Computed values

r2SCAN0 run on Fe₂LuO₄ [R-3m, #166] finished: spin moment at the Fe site = 3.75 Bohr magnetons
HSEsol run on rock-salt lanthanum monoantimonide [Fm-3m, #225] finished: theoretical electronic band gap = 0.0 eV; vs experiment: band gap 0 eV (NaCl type, a metal, no gap)